Calculated properties

Q: What does GGA-PBEsol give for wurtzite aluminium nitride?
A: The theoretical E<sub>g</sub> is 4.09 eV.
In experiments on it, the band gap is 6.2 eV (wurtzite, 300 K, direct).

Q: What does RPBE give for CN<sub>2</sub>Ta<sub>2</sub>W (Amm2)?
A: The theoretical E<sub>g</sub> is 0.00 eV.